Computed values

Formula; Space group; Case; Theory; Formation energy per atom [eV atom⁻¹]
K3CuO3; P6_3/m; -; r²SCAN; -1.17
CsBaNb2Se6; P-6m2; -; r2SCAN+rVV10; -1.36
Cs2Be2PtSe4; C2/m; -; r²SCAN; -1.02
Ba2CuTaO6; Fm-3m; -; r²SCAN; -2.60
(PF3)(P2O2F4); P1; -; r2SCAN+D4; -2.44
AlSnF6; R-3; -; r²SCAN; -3.08
Mg3Be2Te5; Cmc21; -; r2SCAN+rVV10; -0.77
O2H5Cl; C2/m; no spin; optB86b-vdW; -0.97
MnCo6Sb; P-6m2; -; r²SCAN; 0.18
ArAl2F6; Fd-3m; -; GGA-PBE; -3.10
BaLa2NiO5; P4/mbm; -; GGA-PBE; -2.69
YAgO2; R-3m; -; r²SCAN; -2.49